compound & space group & theory & remark & result & lab value \\
\hline
Cr3K2O8Sb & C2/m & r²SCAN+U & - & largest atomic magnetic moment 2.46 Bohr magnetons; spontaneous magnetization 0.00 T; energy advantage of parallel spin alignment over the best alternative arrangement -5 meV per magnetic atom & - \\
TlMnCl3 & Pnma & r²SCAN+U+rVV10 & - & largest atomic magnetic moment 4.45 Bohr magnetons; spontaneous magnetization 0.00 T; energy advantage of parallel spin alignment over the best alternative arrangement -40 meV per magnetic atom & TlMnCl3 (phase not stated): ordered moment 4.7 μB (for Mn, 77 K) \\
Cu2MnCl4 & Cmmm & DFT-r2SCAN & - & largest atomic magnetic moment 4.37 Bohr magnetons; spontaneous magnetization 0.00 T; energy advantage of parallel spin alignment over the best alternative arrangement -4 meV per magnetic atom & - \\
Cr2F11K4Mg & P42/mmc & r²SCAN+U & - & largest atomic magnetic moment 3.05 Bohr magnetons; spontaneous magnetization 0.00 T; energy advantage of parallel spin alignment over the best alternative arrangement -4.9 meV per magnetic atom & - \\
K3O5Os & P3121 & DFT-r2SCAN & the magnetic order is undecided & largest atomic magnetic moment 0.35 Bohr magnetons; spontaneous magnetization 0.07 T & - \\
AsFeMn2O6 & R3 & r²SCAN+U & - & largest atomic magnetic moment 4.15 Bohr magnetons; spontaneous magnetization 0.55 T; energy advantage of parallel spin alignment over the best alternative arrangement -96 meV per magnetic atom & - \\
NiOsSe4 & P21/c & DFT-r2SCAN & - & largest atomic magnetic moment 1.16 Bohr magnetons; spontaneous magnetization 0.00 T; magnitude of the spin polarisation of the Fermi-level density of states 0.0 %; energy advantage of parallel spin alignment over the best alternative arrangement -79 meV per magnetic atom & - \\
O4OsSc & P2/c & DFT-r2SCAN & - & largest atomic magnetic moment 1.20 Bohr magnetons; spontaneous magnetization 0.00 T; energy advantage of parallel spin alignment over the best alternative arrangement -141 meV per magnetic atom & - \\
titanium(III) bromide & P-1 & DFT-PBE & - & largest atomic magnetic moment 0.82 Bohr magnetons; spontaneous magnetization 0.09 T; magnitude of the spin polarisation of the Fermi-level density of states 100 %; energy advantage of parallel spin alignment over the best alternative arrangement 0.0 meV per magnetic atom & - \\
BiNaO6Tc2 & R3 & DFT-r2SCAN & - & largest atomic magnetic moment 1.55 Bohr magnetons; spontaneous magnetization 0.00 T; energy advantage of parallel spin alignment over the best alternative arrangement -210 meV per magnetic atom & - \\
B6CeFe2 & Immm & DFT-r2SCAN & - & largest atomic magnetic moment 1.68 Bohr magnetons; spontaneous magnetization 0.47 T; magnitude of the spin polarisation of the Fermi-level density of states 1 %; energy advantage of parallel spin alignment over the best alternative arrangement 27 meV per magnetic atom & - \\
Os2ReU2 & Cmcm & DFT-r2SCAN & - & largest atomic magnetic moment 0.79 Bohr magnetons; spontaneous magnetization 0.00 T; magnitude of the spin polarisation of the Fermi-level density of states 0.0 % & - \\
MnNbO6Pb2 & Cm & r²SCAN+U+rVV10 & - & largest atomic magnetic moment 3.27 Bohr magnetons; spontaneous magnetization 0.00 T; energy advantage of parallel spin alignment over the best alternative arrangement -8 meV per magnetic atom & - \\
BN3U4 & Pm-3m & DFT-r2SCAN & the magnetic order is undecided & largest atomic magnetic moment 1.62 Bohr magnetons; spontaneous magnetization 0.00 T; magnitude of the spin polarisation of the Fermi-level density of states 0.0 %; energy advantage of parallel spin alignment over the best alternative arrangement -1 meV per magnetic atom & - \\
CrCuF7Sr & C2/c & DFT-HSE06 & - & largest atomic magnetic moment 2.39 Bohr magnetons; spontaneous magnetization 0.00 T; energy advantage of parallel spin alignment over the best alternative arrangement -6 meV per magnetic atom & - \\
Li3Co2Si2 & R-3m & DFT-r2SCAN & the magnetic order is undecided & largest atomic magnetic moment 0.20 Bohr magnetons; spontaneous magnetization 0.04 T; magnitude of the spin polarisation of the Fermi-level density of states 35 %; energy advantage of parallel spin alignment over the best alternative arrangement 3.2 meV per magnetic atom & - \\
Fe6Sn6Zr & P6/mmm & r²SCAN+rVV10 & - & largest atomic magnetic moment 2.69 Bohr magnetons; spontaneous magnetization 0.00 T; magnitude of the spin polarisation of the Fermi-level density of states 0.0 %; energy advantage of parallel spin alignment over the best alternative arrangement -9 meV per magnetic atom & - \\
NbVF6 & P-1 & DFT-r2SCAN & - & largest atomic magnetic moment 2.11 Bohr magnetons; spontaneous magnetization 0.40 T; energy advantage of parallel spin alignment over the best alternative arrangement 4.7 meV per magnetic atom & - \\
Na2Ni3O6 & C2/m & r²SCAN+rVV10 & - & largest atomic magnetic moment 1.60 Bohr magnetons; spontaneous magnetization 0.00 T; energy advantage of parallel spin alignment over the best alternative arrangement -8 meV per magnetic atom & - \\
Co2Cs3Fe2O8 & P1 & r²SCAN+U & - & largest atomic magnetic moment 3.59 Bohr magnetons; spontaneous magnetization 0.04 T; energy advantage of parallel spin alignment over the best alternative arrangement -465.6 meV per magnetic atom & - \\
Al2IrW & P4/nmm & DFT-r2SCAN & - & largest atomic magnetic moment 0.24 Bohr magnetons; spontaneous magnetization 0.00 T; magnitude of the spin polarisation of the Fermi-level density of states 0.0 %; energy advantage of parallel spin alignment over the best alternative arrangement -5 meV per magnetic atom & - \\
O6OsPb2Sc & C2/m & r²SCAN+rVV10 & - & largest atomic magnetic moment 1.28 Bohr magnetons; spontaneous magnetization 0.00 T; energy advantage of parallel spin alignment over the best alternative arrangement -92 meV per magnetic atom & - \\
pyrochroite Mn(OH)2 & P-3m1 & r²SCAN+U+rVV10 & - & largest atomic magnetic moment 4.29 Bohr magnetons; spontaneous magnetization 0.00 T; energy advantage of parallel spin alignment over the best alternative arrangement -2 meV per magnetic atom & ordered moment 4.9 μB (trigonal, for Mn, 4.2 K) \\
KNi2Te2 & I4/mmm & DFT-r2SCAN & the magnetic order is undecided & largest atomic magnetic moment 0.66 Bohr magnetons; spontaneous magnetization 0.00 T; magnitude of the spin polarisation of the Fermi-level density of states 0.0 %; energy advantage of parallel spin alignment over the best alternative arrangement -1 meV per magnetic atom & - \\